First-principles data

When Li2NbO6Ta (R3) is calculated with PW91 (remark: doubtful: it includes the strain energy of another functional's geometry), the ΔE_mix vs. R3c LiNbO3 and R3c LiTaO3 is 2.404 meV atom⁻¹.